r²SCAN predicts that a pair made of antisite Si on the C sublattice and F in an interstitial position in 4H-carborundum (4H polytype, charge +3, on the C site with 4 Si at 1.89 Å, atom: Si with 1 F at 1.72 Å, 1 C at 1.97 Å and 3 Si at 2.17 to 2.56 Å, part of the defect) has a net Bader charge on Si in the ground state of 0.39 e. r2SCAN on r2SCAN+rVV10 geometries predicts that a surface Si atom (bonded to O and 2 C, and to C of the adsorbate; 1.8 Å below the adsorbate-free surface's top heavy atom) beside reacted CO (turned into C2H3O (with CH3 from the slab, on Si)) on amorphous SiO2 with surface densities of 2.1 OSi(CH3)3 and 2.1 OH per nm² (coverage 0.69 × 10¹⁴ cm⁻²) (remark: one small patch, and a learned potential made the glass; the surface is metastable, as it has a lower form; other products may be lower) has a Si Bader charge (ground state) of 2.87 e and a Q_Bader of Si (final state, incl. core-hole charge) of 2.05 e. r2SCAN on r2SCAN+rVV10 geometries gives a surface Si atom (bonded to H and 3 Si; 1.1 Å below the adsorbate-free surface's top heavy atom) beside reacted H2S (split into SH (on Si) and H (on Si)) on bare Si(111), with adatoms and rest atoms (2×2) (coverage 0.65 per nm²) (remark: the real surface's full reconstruction is left out; other products may be lower) a Si Bader charge (ground state) of 0.76 e and a Q_Bader of Si (final state, incl. core-hole charge) of -0.80 e. r2SCAN on r2SCAN+rVV10 geometries predicts that a Si atom (in I2Si; bonded to 2 I, and to Ge of the surface) of reacted SiI4 (split into I2Si (on Ge) and 2 × I (on Ge)) on clean Ge(100)-p(2×2) surface with asymmetric dimers (coverage 0.78 × 10¹⁴ cm⁻²) (remark: other products may be lower) has a Si Bader charge (ground state) of 0.58 e, a Q_Bader of Si (final state, incl. core-hole charge) of 0.17 e and an adsorbate Bader electron gain in the core-hole state (overstates charge transfer) of 0.72. r2SCAN on r2SCAN+rVV10 geometries predicts that a surface Si atom (bonded to 3 N, and to O of the adsorbate; 0.3 Å below the adsorbate-free surface's top heavy atom; Si-N 1.62 to 1.79 Å, Si-adsorbate O 1.75 Å) beside intact adsorbed Si(OEt)4 on pristine (0001) facet of β-phase Si3N4 (coverage 0.67 × 10¹⁴ cm⁻²) (remark: the surface is metastable, as it has a lower form; partly dissociated, with a bond stretched by over 18%) has a Si Bader charge (ground state) of 3.08 e and a Q_Bader of Si (final state, incl. core-hole charge) of 3.05 e. r2SCAN on r2SCAN+rVV10 geometries gives a Si atom (in C2H6ClSi; bonded to 2 C and Cl, and to O of the surface) of reacted SiMe2Cl2 (split into C2H6ClSi (on Hf and O) and Cl (on Hf)) on bare monoclinic HfO2(-111) (coverage 0.76 per nm²) (remark: other products may be lower) a Si Bader charge (ground state) of 2.90 e, a Q_Bader of Si (final state, incl. core-hole charge) of 2.26 e and an adsorbate Bader electron gain in the core-hole state (overstates charge transfer) of 0.29.